Relaxed structures from a DFT study of the etch step *Al + *NH2 + HBr(g) → *Al-Br + NH3(g) (HBr turning NH2 into NH3; once the site has reacted with 1 HBr) on AlN(10-10), with one OH on each top Al and one H on each top N

They can include metastable forms, forms that only their symmetry keeps from distorting, and reference structures, such as a clean host or a free molecule. Many lattices were held, and may come from another functional. Learned potentials proposed many of the starting structures, and made any amorphous part.

A slab (48 Al, 1 Br, 25 H, 48 N and 12 O atoms), relaxed in r2SCAN+rVV10 with the first 66 atoms held:
134
Lattice="10.556 0 0 -4.6852 8.7729 0 0 0 27.5" pbc="T T F"
H 3.759 1.331 6
H 6.495 2.793 6.001
H -1.322 4.256 6
H 1.415 5.717 6.001
H 4.154 7.18 6
H -3.665 8.642 6.001
O 1.744 0.235 6.521
O 4.482 1.697 6.521
O 7.219 3.159 6.521
O -0.599 4.622 6.521
O 2.139 6.083 6.521
O 4.877 7.546 6.521
H 8.129 1.276 7.295
H 0.311 2.738 7.295
H 3.049 4.2 7.295
H 5.787 5.662 7.295
H -2.032 7.125 7.295
H 0.706 8.587 7.295
Al 1.382 0.71 8.15
N 8.305 0.917 8.241
Al 4.12 2.172 8.15
N 0.487 2.38 8.241
Al 6.857 3.634 8.15
N 3.225 3.842 8.241
Al -0.961 5.096 8.15
N 5.963 5.304 8.241
Al 1.777 6.558 8.15
N -1.856 6.766 8.241
Al 4.515 8.021 8.15
N 0.882 8.228 8.241
Al 6.636 0.75 9.088
N 3.014 0.944 9.072
Al -1.182 2.212 9.088
N 5.751 2.406 9.072
Al 1.556 3.675 9.088
N 8.489 3.868 9.072
Al 4.293 5.137 9.088
N 0.671 5.33 9.072
Al -3.525 6.599 9.088
N 3.409 6.792 9.072
Al -0.787 8.061 9.088
N -4.409 8.254 9.072
Al 0 -0.001 10.861
N 6.924 0.212 10.868
Al 2.738 1.462 10.861
N -0.894 1.675 10.868
Al 5.475 2.924 10.861
N 1.844 3.137 10.868
Al -2.343 4.386 10.861
N 4.582 4.599 10.868
Al 0.395 5.848 10.861
N -3.237 6.061 10.868
Al 3.133 7.31 10.861
N -0.499 7.523 10.868
Al 5.278 0.001 11.768
N 1.645 0.212 11.762
Al 8.015 1.463 11.768
N 4.383 1.675 11.762
Al 0.197 2.925 11.768
N 7.121 3.137 11.762
Al 2.935 4.387 11.768
N -0.697 4.599 11.762
Al 5.673 5.849 11.768
N 2.041 6.061 11.762
Al -2.145 7.311 11.768
N 4.778 7.523 11.762
N 8.289 0.936 13.543
N 0.479 2.404 13.549
Al 6.828 3.663 13.542
N 3.225 3.861 13.542
Al -0.979 5.129 13.542
Al 1.765 6.596 13.54
Al 4.502 8.036 13.544
Al 1.374 0.724 13.556
Al 4.111 2.182 13.552
N 5.961 5.347 13.573
N -1.867 6.799 13.581
N 0.847 8.253 13.579
Al 9.37 2.202 14.418
N 5.751 2.408 14.449
Al 1.577 3.669 14.42
N 8.475 3.874 14.416
N 0.679 5.34 14.413
N 3.41 6.791 14.44
N 6.148 8.247 14.449
Al 6.642 0.734 14.453
N 3.02 0.928 14.47
Al 4.307 5.118 14.453
Al -3.494 6.586 14.515
Al -0.788 8.018 14.54
Al 10.474 0.028 16.189
N 6.923 0.22 16.222
Al 2.753 1.53 16.216
N 9.632 1.694 16.189
Al 5.462 2.936 16.237
N 1.866 3.171 16.191
Al 8.188 4.373 16.192
N 4.587 4.594 16.229
Al 0.446 5.853 16.191
Al 3.116 7.337 16.219
N -3.204 6.075 16.337
N -0.51 7.471 16.385
N -0.661 4.567 16.939
Al 0.207 2.932 17.046
N 1.457 0.507 17.121
Al 8.023 1.445 17.143
N 4.406 1.63 17.092
N 7.133 3.107 17.07
N 2.08 6.029 17.06
N 4.787 7.496 17.062
Al 2.955 4.37 17.156
Al 5.665 5.819 17.185
Al 0.636 8.739 17.244
Al -1.877 6.768 17.559
H -2.791 8.636 17.792
H 1.099 1.13 17.895
H 4.178 1.976 18.035
H 6.966 3.461 18.02
H -0.854 4.709 17.951
H 1.879 6.429 17.992
H 4.594 7.847 18.01
O 0.365 2.473 18.72
O 8.327 0.907 18.764
O 3.078 3.744 18.766
O 5.666 5.229 18.811
O -2.028 5.534 18.845
O 1.224 8.177 18.767
H 1.118 2.834 19.211
H 1.995 8.617 19.153
H 9.026 1.35 19.26
H 3.775 4.127 19.314
H 6.468 5.377 19.324
Br -1.791 8.324 19.571
H -1.82 5.882 19.719

A slab (48 Al, 1 Br, 25 H, 48 N and 12 O atoms), relaxed in r2SCAN+rVV10 with the first 66 atoms held:
134
Lattice="10.556 0 0 -4.6852 8.7729 0 0 0 27.5" pbc="T T F"
H 3.759 1.331 6
H 6.495 2.793 6.001
H -1.322 4.256 6
H 1.415 5.717 6.001
H 4.154 7.18 6
H -3.665 8.642 6.001
O 1.744 0.235 6.521
O 4.482 1.697 6.521
O 7.219 3.159 6.521
O -0.599 4.622 6.521
O 2.139 6.083 6.521
O 4.877 7.546 6.521
H 8.129 1.276 7.295
H 0.311 2.738 7.295
H 3.049 4.2 7.295
H 5.787 5.662 7.295
H -2.032 7.125 7.295
H 0.706 8.587 7.295
Al 1.382 0.71 8.15
N 8.305 0.917 8.241
Al 4.12 2.172 8.15
N 0.487 2.38 8.241
Al 6.857 3.634 8.15
N 3.225 3.842 8.241
Al -0.961 5.096 8.15
N 5.963 5.304 8.241
Al 1.777 6.558 8.15
N -1.856 6.766 8.241
Al 4.515 8.021 8.15
N 0.882 8.228 8.241
Al 6.636 0.75 9.088
N 3.014 0.944 9.072
Al -1.182 2.212 9.088
N 5.751 2.406 9.072
Al 1.556 3.675 9.088
N 8.489 3.868 9.072
Al 4.293 5.137 9.088
N 0.671 5.33 9.072
Al -3.525 6.599 9.088
N 3.409 6.792 9.072
Al -0.787 8.061 9.088
N -4.409 8.254 9.072
Al 0 -0.001 10.861
N 6.924 0.212 10.868
Al 2.738 1.462 10.861
N -0.894 1.675 10.868
Al 5.475 2.924 10.861
N 1.844 3.137 10.868
Al -2.343 4.386 10.861
N 4.582 4.599 10.868
Al 0.395 5.848 10.861
N -3.237 6.061 10.868
Al 3.133 7.31 10.861
N -0.499 7.523 10.868
Al 5.278 0.001 11.768
N 1.645 0.212 11.762
Al 8.015 1.463 11.768
N 4.383 1.675 11.762
Al 0.197 2.925 11.768
N 7.121 3.137 11.762
Al 2.935 4.387 11.768
N -0.697 4.599 11.762
Al 5.673 5.849 11.768
N 2.041 6.061 11.762
Al -2.145 7.311 11.768
N 4.778 7.523 11.762
Al 1.368 0.745 13.541
Al 4.109 2.201 13.542
Al 6.836 3.655 13.549
N -1.873 6.786 13.55
Al 4.497 8.045 13.549
N 0.87 8.253 13.55
N 8.307 0.953 13.571
N 0.473 2.407 13.563
N 3.208 3.865 13.554
Al -0.973 5.111 13.551
N 5.941 5.332 13.555
Al 1.77 6.58 13.551
N 3.015 0.928 14.433
N 5.745 2.41 14.447
N 8.486 3.859 14.443
N 0.676 5.327 14.441
Al 7.039 6.572 14.444
N 3.418 6.797 14.444
Al -0.774 8.028 14.443
Al 6.644 0.736 14.45
Al -1.156 2.204 14.498
Al 1.57 3.656 14.474
Al 4.29 5.111 14.482
N -4.396 8.269 14.472
Al 10.483 0.04 16.204
N 6.921 0.199 16.213
Al 2.762 1.544 16.161
Al 5.425 2.967 16.232
N 1.84 3.11 16.239
Al 8.175 4.38 16.21
Al 0.408 5.851 16.221
N 7.297 6.048 16.217
Al 3.131 7.322 16.227
N -0.51 7.504 16.221
N -0.86 1.705 16.34
N 4.54 4.611 16.258
N 4.393 1.614 17.049
N -0.74 4.6 17.049
N 7.111 3.104 17.064
N 2.069 6.066 17.076
Al -2.083 7.122 17.149
N 4.821 7.516 17.088
Al 0.607 8.728 17.146
Al 7.977 1.428 17.184
Al 5.665 5.807 17.152
N 1.799 0.163 17.254
Al 0.289 3.022 17.373
Al 2.838 4.331 17.429
H 1.069 0.386 18
H 2.536 0.368 17.955
H 4.245 2.052 17.979
H 6.926 3.458 18.012
H -0.889 4.975 17.996
H 1.79 6.42 18.002
H 4.606 7.829 18.043
O 1.302 4.005 18.566
O 7.757 0.749 18.768
O 3.786 3.757 18.805
O 6.037 5.338 18.78
O -1.917 6.689 18.812
O 0.614 8.105 18.769
H 4.612 4.19 19.068
H 6.792 5.742 19.229
H -1.138 7.051 19.262
H 1.318 8.49 19.309
H 1.611 3.644 19.402
H 8.326 1.024 19.493
Br 0.099 1.516 19.498

A slab (48 Al, 1 Br, 25 H, 48 N and 12 O atoms), relaxed in r2SCAN+rVV10 with the first 66 atoms held:
134
Lattice="10.556 0 0 -4.6852 8.7729 0 0 0 27.5" pbc="T T F"
H 3.759 1.331 6
H 6.495 2.793 6.001
H -1.322 4.256 6
H 1.415 5.717 6.001
H 4.154 7.18 6
H -3.665 8.642 6.001
O 1.744 0.235 6.521
O 4.482 1.697 6.521
O 7.219 3.159 6.521
O -0.599 4.622 6.521
O 2.139 6.083 6.521
O 4.877 7.546 6.521
H 8.129 1.276 7.295
H 0.311 2.738 7.295
H 3.049 4.2 7.295
H 5.787 5.662 7.295
H -2.032 7.125 7.295
H 0.706 8.587 7.295
Al 1.382 0.71 8.15
N 8.305 0.917 8.241
Al 4.12 2.172 8.15
N 0.487 2.38 8.241
Al 6.857 3.634 8.15
N 3.225 3.842 8.241
Al -0.961 5.096 8.15
N 5.963 5.304 8.241
Al 1.777 6.558 8.15
N -1.856 6.766 8.241
Al 4.515 8.021 8.15
N 0.882 8.228 8.241
Al 6.636 0.75 9.088
N 3.014 0.944 9.072
Al -1.182 2.212 9.088
N 5.751 2.406 9.072
Al 1.556 3.675 9.088
N 8.489 3.868 9.072
Al 4.293 5.137 9.088
N 0.671 5.33 9.072
Al -3.525 6.599 9.088
N 3.409 6.792 9.072
Al -0.787 8.061 9.088
N -4.409 8.254 9.072
Al 0 -0.001 10.861
N 6.924 0.212 10.868
Al 2.738 1.462 10.861
N -0.894 1.675 10.868
Al 5.475 2.924 10.861
N 1.844 3.137 10.868
Al -2.343 4.386 10.861
N 4.582 4.599 10.868
Al 0.395 5.848 10.861
N -3.237 6.061 10.868
Al 3.133 7.31 10.861
N -0.499 7.523 10.868
Al 5.278 0.001 11.768
N 1.645 0.212 11.762
Al 8.015 1.463 11.768
N 4.383 1.675 11.762
Al 0.197 2.925 11.768
N 7.121 3.137 11.762
Al 2.935 4.387 11.768
N -0.697 4.599 11.762
Al 5.673 5.849 11.768
N 2.041 6.061 11.762
Al -2.145 7.311 11.768
N 4.778 7.523 11.762
N 8.292 0.929 13.543
Al 4.109 2.189 13.545
N 0.474 2.403 13.549
Al 6.828 3.662 13.538
N 3.223 3.868 13.544
Al -0.977 5.128 13.547
Al 1.763 6.594 13.546
Al 1.37 0.725 13.554
N 5.965 5.348 13.58
N -1.872 6.795 13.577
Al 4.508 8.031 13.552
N 0.854 8.256 13.568
N 3.015 0.94 14.448
Al 9.369 2.193 14.418
N 5.753 2.403 14.442
Al 1.568 3.676 14.42
N 8.475 3.864 14.412
N 0.674 5.347 14.432
N 3.409 6.792 14.45
Al 6.646 0.727 14.453
Al 4.307 5.122 14.456
Al -3.483 6.576 14.535
Al -0.789 8.033 14.504
N -4.398 8.24 14.468
Al 10.492 0.027 16.212
N 6.928 0.203 16.23
Al 2.753 1.535 16.194
N 9.624 1.676 16.193
Al 5.455 2.943 16.22
N 1.849 3.169 16.187
Al 8.169 4.338 16.185
N 4.586 4.602 16.23
Al 0.423 5.868 16.226
Al 3.129 7.325 16.235
N -0.52 7.519 16.308
N -3.181 6.038 16.38
N -0.711 4.542 16.936
Al 0.191 2.919 17.039
N 1.498 0.52 17.139
N 4.395 1.649 17.058
N 7.118 3.083 17.07
N 2.074 6.034 17.08
N 4.803 7.486 17.085
Al 8.017 1.43 17.153
Al 2.947 4.363 17.154
Al 5.675 5.806 17.224
Al 0.619 8.762 17.192
Al -1.783 6.74 17.539
H -2.891 8.544 17.771
H 1.159 1.143 17.918
H 4.19 1.991 18.007
H 6.906 3.439 18.011
H -0.7 4.718 17.958
H 1.84 6.354 18.029
H 4.615 7.854 18.029
O 0.348 2.477 18.716
O -0.591 6.204 18.731
O 8.293 0.886 18.775
O 3.037 3.714 18.759
O 5.628 5.01 18.774
O 0.986 8.408 18.842
H 6.456 0.054 19.224
H 1.073 2.885 19.213
H 9.003 1.306 19.277
H 3.772 4.067 19.28
H -0.311 6.851 19.391
H 6.062 5.458 19.509
Br -3.1 7.478 19.571

A slab (48 Al, 2 Br, 23 H, 47 N and 12 O atoms), relaxed in r2SCAN+rVV10 with the first 66 atoms held:
132
Lattice="10.556 0 0 -4.6852 8.7729 0 0 0 27.5" pbc="T T F"
H 3.759 1.331 6
H 6.495 2.793 6.001
H -1.322 4.256 6
H 1.415 5.717 6.001
H 4.154 7.18 6
H -3.665 8.642 6.001
O 1.744 0.235 6.521
O 4.482 1.697 6.521
O 7.219 3.159 6.521
O -0.599 4.622 6.521
O 2.139 6.083 6.521
O 4.877 7.546 6.521
H 8.129 1.276 7.295
H 0.311 2.738 7.295
H 3.049 4.2 7.295
H 5.787 5.662 7.295
H -2.032 7.125 7.295
H 0.706 8.587 7.295
Al 1.382 0.71 8.15
N 8.305 0.917 8.241
Al 4.12 2.172 8.15
N 0.487 2.38 8.241
Al 6.857 3.634 8.15
N 3.225 3.842 8.241
Al -0.961 5.096 8.15
N 5.963 5.304 8.241
Al 1.777 6.558 8.15
N -1.856 6.766 8.241
Al 4.515 8.021 8.15
N 0.882 8.228 8.241
Al 6.636 0.75 9.088
N 3.014 0.944 9.072
Al -1.182 2.212 9.088
N 5.751 2.406 9.072
Al 1.556 3.675 9.088
N 8.489 3.868 9.072
Al 4.293 5.137 9.088
N 0.671 5.33 9.072
Al -3.525 6.599 9.088
N 3.409 6.792 9.072
Al -0.787 8.061 9.088
N -4.409 8.254 9.072
Al 0 -0.001 10.861
N 6.924 0.212 10.868
Al 2.738 1.462 10.861
N -0.894 1.675 10.868
Al 5.475 2.924 10.861
N 1.844 3.137 10.868
Al -2.343 4.386 10.861
N 4.582 4.599 10.868
Al 0.395 5.848 10.861
N -3.237 6.061 10.868
Al 3.133 7.31 10.861
N -0.499 7.523 10.868
Al 5.278 0.001 11.768
N 1.645 0.212 11.762
Al 8.015 1.463 11.768
N 4.383 1.675 11.762
Al 0.197 2.925 11.768
N 7.121 3.137 11.762
Al 2.935 4.387 11.768
N -0.697 4.599 11.762
Al 5.673 5.849 11.768
N 2.041 6.061 11.762
Al -2.145 7.311 11.768
N 4.778 7.523 11.762
N 8.305 0.935 13.546
Al 4.112 2.198 13.544
Al 6.835 3.665 13.541
Al -0.983 5.127 13.544
Al 1.765 6.582 13.541
Al 4.503 8.027 13.547
Al 1.369 0.738 13.556
N 0.479 2.408 13.552
N 3.217 3.862 13.556
N 5.952 5.34 13.572
N -1.883 6.799 13.571
N 0.861 8.255 13.551
Al 6.655 0.725 14.437
Al -1.175 2.207 14.43
N 5.761 2.397 14.431
N 8.479 3.873 14.434
N 0.671 5.329 14.412
N 3.413 6.776 14.436
N 3.006 0.952 14.484
Al 1.57 3.668 14.461
Al 4.309 5.099 14.493
Al 7.046 6.564 14.528
Al -0.783 8.04 14.469
N -4.393 8.253 14.471
Al 10.409 0.01 16.181
N 6.949 0.189 16.2
N -0.892 1.687 16.21
Al 2.823 1.66 16.201
Al 5.492 2.948 16.208
Al 8.155 4.377 16.213
Al 0.42 5.849 16.182
Al 3.109 7.289 16.213
N -0.473 7.511 16.226
N 1.823 3.186 16.255
N 4.593 4.561 16.261
N 7.295 6.047 16.34
N 4.456 1.635 17.049
N 7.15 3.055 17.045
N -0.731 4.627 17.008
Al 8.03 1.408 17.142
Al 0.172 2.956 17.146
N 2.021 6.031 17.065
N 4.768 7.507 17.06
Al 0.644 8.738 17.132
Al -1.879 6.889 17.31
Al 3.026 4.442 17.434
Al 5.549 5.792 17.406
Br 1.635 0.239 17.868
H 4.241 1.949 18.003
H 7.022 3.38 18.014
H -0.811 4.859 18.011
H 1.841 6.454 17.986
H 4.503 7.877 17.985
O 4.087 5.499 18.591
O 2.726 3.255 18.739
O 8.234 0.838 18.766
O -0.02 2.558 18.822
O 0.978 8.308 18.778
O -1.193 6.692 18.872
H -0.426 7.233 19.127
H 1.768 8.697 19.186
H 8.915 1.323 19.258
H 0.764 2.754 19.347
Br 6.829 5.269 19.44
H 4.367 5.255 19.475
H 3.095 3.473 19.598

A slab (48 Al, 2 Br, 23 H, 47 N and 12 O atoms), relaxed in r2SCAN+rVV10 with the first 66 atoms held:
132
Lattice="10.556 0 0 -4.6852 8.7729 0 0 0 27.5" pbc="T T F"
H 3.759 1.331 6
H 6.495 2.793 6.001
H -1.322 4.256 6
H 1.415 5.717 6.001
H 4.154 7.18 6
H -3.665 8.642 6.001
O 1.744 0.235 6.521
O 4.482 1.697 6.521
O 7.219 3.159 6.521
O -0.599 4.622 6.521
O 2.139 6.083 6.521
O 4.877 7.546 6.521
H 8.129 1.276 7.295
H 0.311 2.738 7.295
H 3.049 4.2 7.295
H 5.787 5.662 7.295
H -2.032 7.125 7.295
H 0.706 8.587 7.295
Al 1.382 0.71 8.15
N 8.305 0.917 8.241
Al 4.12 2.172 8.15
N 0.487 2.38 8.241
Al 6.857 3.634 8.15
N 3.225 3.842 8.241
Al -0.961 5.096 8.15
N 5.963 5.304 8.241
Al 1.777 6.558 8.15
N -1.856 6.766 8.241
Al 4.515 8.021 8.15
N 0.882 8.228 8.241
Al 6.636 0.75 9.088
N 3.014 0.944 9.072
Al -1.182 2.212 9.088
N 5.751 2.406 9.072
Al 1.556 3.675 9.088
N 8.489 3.868 9.072
Al 4.293 5.137 9.088
N 0.671 5.33 9.072
Al -3.525 6.599 9.088
N 3.409 6.792 9.072
Al -0.787 8.061 9.088
N -4.409 8.254 9.072
Al 0 -0.001 10.861
N 6.924 0.212 10.868
Al 2.738 1.462 10.861
N -0.894 1.675 10.868
Al 5.475 2.924 10.861
N 1.844 3.137 10.868
Al -2.343 4.386 10.861
N 4.582 4.599 10.868
Al 0.395 5.848 10.861
N -3.237 6.061 10.868
Al 3.133 7.31 10.861
N -0.499 7.523 10.868
Al 5.278 0.001 11.768
N 1.645 0.212 11.762
Al 8.015 1.463 11.768
N 4.383 1.675 11.762
Al 0.197 2.925 11.768
N 7.121 3.137 11.762
Al 2.935 4.387 11.768
N -0.697 4.599 11.762
Al 5.673 5.849 11.768
N 2.041 6.061 11.762
Al -2.145 7.311 11.768
N 4.778 7.523 11.762
Al 4.116 2.195 13.545
Al 6.838 3.659 13.543
N 3.215 3.86 13.546
Al -0.976 5.121 13.546
Al 1.766 6.59 13.544
Al 1.366 0.734 13.56
N 8.301 0.937 13.554
N 0.472 2.401 13.558
N 5.955 5.342 13.561
N -1.873 6.797 13.563
Al 4.496 8.034 13.553
N 0.862 8.257 13.554
N 5.757 2.402 14.436
Al 1.567 3.66 14.44
N 8.487 3.861 14.424
N 0.681 5.33 14.422
Al 6.65 0.727 14.457
N 3.012 0.938 14.473
Al 9.379 2.192 14.461
Al 4.299 5.118 14.452
Al -3.505 6.577 14.488
N 3.405 6.791 14.451
Al -0.774 8.033 14.471
N -4.401 8.261 14.49
N 6.929 0.204 16.222
Al 2.828 1.593 16.201
Al 5.489 2.953 16.221
N 1.841 3.146 16.225
Al 8.189 4.364 16.199
N 4.573 4.581 16.209
Al 0.43 5.857 16.199
N -0.477 7.51 16.242
Al 5.696 8.766 16.224
N 9.649 1.681 16.269
N -3.227 6.042 16.271
Al 3.108 7.318 16.253
N -0.703 4.608 16.986
N 4.451 1.65 17.069
N 7.138 3.112 17.056
N 2.058 6.015 17.088
N 4.768 7.448 17.082
Al 7.989 1.44 17.224
Al 0.193 2.956 17.169
Al 2.962 4.364 17.189
Al 5.668 5.784 17.186
Al 0.632 8.741 17.182
Al -1.926 6.93 17.268
Br 1.633 0.253 17.879
H 4.243 2.015 18.012
H 6.947 3.468 18.008
H -0.838 4.86 17.982
H 1.839 6.373 18.031
H 4.711 7.69 18.117
O 5.824 5.043 18.728
O 7.896 0.98 18.849
O 0.313 2.7 18.838
O 3.17 3.693 18.761
O 0.783 8.128 18.784
O -1.619 6.4 18.856
H 3.886 4.073 19.289
H 1.481 8.553 19.307
H 8.576 0.613 19.445
H 1.076 2.931 19.376
H -1.005 6.889 19.418
H 5.909 5.652 19.487
Br 5.34 7.816 20.24

A slab (48 Al, 2 Br, 23 H, 47 N and 12 O atoms), relaxed in r2SCAN+rVV10 with the first 66 atoms held:
132
Lattice="10.556 0 0 -4.6852 8.7729 0 0 0 27.5" pbc="T T F"
H 3.759 1.331 6
H 6.495 2.793 6.001
H -1.322 4.256 6
H 1.415 5.717 6.001
H 4.154 7.18 6
H -3.665 8.642 6.001
O 1.744 0.235 6.521
O 4.482 1.697 6.521
O 7.219 3.159 6.521
O -0.599 4.622 6.521
O 2.139 6.083 6.521
O 4.877 7.546 6.521
H 8.129 1.276 7.295
H 0.311 2.738 7.295
H 3.048 4.2 7.295
H 5.787 5.662 7.295
H -2.032 7.125 7.295
H 0.706 8.587 7.295
Al 1.382 0.71 8.15
N 8.305 0.917 8.241
Al 4.12 2.172 8.15
N 0.487 2.38 8.241
Al 6.857 3.634 8.15
N 3.225 3.842 8.241
Al -0.961 5.096 8.15
N 5.963 5.304 8.241
Al 1.777 6.558 8.15
N -1.856 6.766 8.241
Al 4.515 8.02 8.15
N 0.882 8.228 8.241
Al 6.636 0.75 9.088
N 3.014 0.944 9.072
Al -1.182 2.212 9.088
N 5.751 2.406 9.072
Al 1.556 3.675 9.088
N 8.489 3.868 9.072
Al 4.293 5.137 9.088
N 0.671 5.33 9.072
Al -3.525 6.599 9.088
N 3.409 6.792 9.072
Al -0.787 8.061 9.088
N -4.409 8.254 9.072
N 6.924 0.212 10.868
Al 2.738 1.462 10.861
N -0.894 1.675 10.868
Al 5.475 2.924 10.861
N 1.844 3.137 10.868
Al -2.343 4.386 10.861
N 4.582 4.599 10.868
Al 0.395 5.848 10.861
N -3.237 6.061 10.868
Al 3.133 7.31 10.861
N -0.499 7.523 10.868
Al -4.685 8.772 10.861
Al 5.278 0 11.768
N 1.645 0.212 11.762
Al 8.015 1.463 11.768
N 4.383 1.674 11.762
Al 0.197 2.925 11.768
N 7.121 3.137 11.762
Al 2.935 4.387 11.768
N -0.697 4.599 11.762
Al 5.673 5.849 11.768
N 2.041 6.061 11.762
Al -2.145 7.311 11.768
N 4.778 7.523 11.762
Al 4.117 2.194 13.546
Al 6.838 3.66 13.543
N 3.212 3.859 13.547
Al -0.977 5.123 13.548
Al 1.766 6.59 13.547
Al 1.368 0.734 13.56
N 8.3 0.938 13.55
N 0.475 2.403 13.554
N 5.951 5.339 13.556
N -1.873 6.798 13.565
Al 4.496 8.035 13.551
N 0.861 8.257 13.56
Al 9.381 2.194 14.448
N 5.759 2.404 14.439
Al 1.564 3.663 14.44
N 8.488 3.862 14.427
N 0.677 5.333 14.429
Al 6.653 0.73 14.457
N 3.014 0.939 14.471
Al 4.299 5.116 14.452
Al -3.511 6.574 14.48
N 3.407 6.792 14.452
Al -0.776 8.03 14.485
N -4.403 8.259 14.484
N 6.94 0.212 16.223
Al 2.828 1.601 16.197
N -0.899 1.686 16.244
Al 5.494 2.952 16.226
N 1.832 3.153 16.228
Al 8.186 4.364 16.205
N 4.57 4.577 16.207
Al 0.435 5.859 16.21
Al 5.707 8.77 16.218
N 7.311 6.032 16.253
Al 3.109 7.32 16.253
N -0.483 7.503 16.27
N -0.706 4.624 17.008
N 4.452 1.651 17.067
N 7.148 3.1 17.076
N 2.065 6.018 17.092
N 4.776 7.448 17.086
Al 8.015 1.435 17.209
Al 0.184 2.956 17.161
Al 2.961 4.365 17.192
Al 5.664 5.777 17.195
Al 0.638 8.744 17.19
Al -1.946 6.904 17.278
Br 1.65 0.264 17.846
H 4.238 2.01 18.011
H 6.932 3.48 18.014
H -0.855 4.842 18.011
H 1.837 6.395 18.028
H 4.667 7.743 18.078
O 5.736 4.977 18.717
O 8.142 0.807 18.789
O 0.191 2.619 18.828
O 3.113 3.665 18.757
O 0.931 8.173 18.772
O -1.749 6.326 18.86
H 3.826 4.026 19.302
H 1.668 8.565 19.261
H 8.862 0.948 19.416
H 0.903 2.86 19.428
H 5.904 5.575 19.478
H -2.312 6.623 19.594
Br 5.991 7.643 20.327

A slab (48 Al, 2 Br, 23 H, 47 N and 12 O atoms), relaxed in r2SCAN+rVV10 with the first 66 atoms held:
132
Lattice="10.556 0 0 -4.6852 8.7729 0 0 0 27.5" pbc="T T F"
H 3.759 1.331 6
H 6.495 2.793 6.001
H -1.322 4.256 6
H 1.415 5.717 6.001
H 4.154 7.18 6
H -3.665 8.642 6.001
O 1.744 0.235 6.521
O 4.482 1.697 6.521
O 7.219 3.159 6.521
O -0.599 4.622 6.521
O 2.139 6.083 6.521
O 4.877 7.546 6.521
H 8.129 1.276 7.295
H 0.311 2.738 7.295
H 3.049 4.2 7.295
H 5.787 5.662 7.295
H -2.032 7.125 7.295
H 0.706 8.587 7.295
Al 1.382 0.71 8.15
N 8.305 0.917 8.241
Al 4.12 2.172 8.15
N 0.487 2.38 8.241
Al 6.857 3.634 8.15
N 3.225 3.842 8.241
Al -0.961 5.096 8.15
N 5.963 5.304 8.241
Al 1.777 6.558 8.15
N -1.856 6.766 8.241
Al 4.515 8.021 8.15
N 0.882 8.228 8.241
Al 6.636 0.75 9.088
N 3.014 0.944 9.072
Al -1.182 2.212 9.088
N 5.751 2.406 9.072
Al 1.556 3.675 9.088
N 8.489 3.868 9.072
Al 4.293 5.137 9.088
N 0.671 5.33 9.072
Al -3.525 6.599 9.088
N 3.409 6.792 9.072
Al -0.787 8.061 9.088
N -4.409 8.254 9.072
Al 0 -0.001 10.861
N 6.924 0.212 10.868
Al 2.738 1.462 10.861
N -0.894 1.675 10.868
Al 5.475 2.924 10.861
N 1.844 3.137 10.868
Al -2.343 4.386 10.861
N 4.582 4.599 10.868
Al 0.395 5.848 10.861
N -3.237 6.061 10.868
Al 3.133 7.31 10.861
N -0.499 7.523 10.868
Al 5.278 0.001 11.768
N 1.645 0.212 11.762
Al 8.015 1.463 11.768
N 4.383 1.675 11.762
Al 0.197 2.925 11.768
N 7.121 3.137 11.762
Al 2.935 4.387 11.768
N -0.697 4.599 11.762
Al 5.673 5.849 11.768
N 2.041 6.061 11.762
Al -2.145 7.311 11.768
N 4.778 7.523 11.762
Al 4.118 2.199 13.542
Al 6.834 3.658 13.545
N 3.219 3.861 13.543
Al -0.977 5.117 13.547
Al 1.769 6.59 13.539
Al 1.365 0.74 13.555
N 8.305 0.944 13.568
N 0.469 2.402 13.555
N 5.948 5.34 13.561
N -1.874 6.792 13.556
Al 4.492 8.035 13.552
N 0.866 8.258 13.551
Al 1.57 3.663 14.438
N 8.487 3.854 14.432
N 0.68 5.333 14.414
N 3.406 6.788 14.446
Al 6.648 0.732 14.462
N 3.017 0.927 14.458
Al -1.163 2.196 14.488
N 5.753 2.409 14.451
Al 4.294 5.107 14.486
Al -3.51 6.576 14.469
Al -0.773 8.026 14.457
N -4.403 8.268 14.491
Al 10.381 0.025 16.211
N 6.917 0.192 16.221
Al 2.825 1.635 16.155
Al 5.459 2.973 16.239
N 1.826 3.141 16.184
Al 8.174 4.338 16.2
Al 0.468 5.843 16.191
N 7.329 6.034 16.238
Al 3.103 7.297 16.239
N -0.475 7.495 16.227
N -0.897 1.711 16.331
N 4.568 4.602 16.253
N -0.734 4.669 17.004
N 4.426 1.642 17.062
N 7.121 3.082 17.097
N 2.075 6.018 17.118
N 4.776 7.465 17.071
Al 5.68 5.805 17.167
Al -1.897 6.862 17.219
Al 0.606 8.737 17.162
Al 7.985 1.406 17.26
Al 0.212 3.028 17.329
Al 2.883 4.293 17.454
Br 1.622 0.289 17.882
H 4.268 2.037 18.007
H 6.963 3.476 18.035
H -0.871 4.897 18.002
H 1.793 6.417 18.025
H 4.532 7.791 18.016
O 1.45 3.621 18.499
O 7.857 0.423 18.71
O 3.874 3.887 18.845
O 6.11 5.385 18.79
O 0.609 8.105 18.78
O -1.782 6.49 18.895
H 4.713 4.312 19.08
H 6.915 5.704 19.221
H 1.366 8.436 19.285
H -1.065 6.945 19.363
H 8.267 0.82 19.49
H 1.406 3.637 19.458
Br -1.086 2.774 19.58
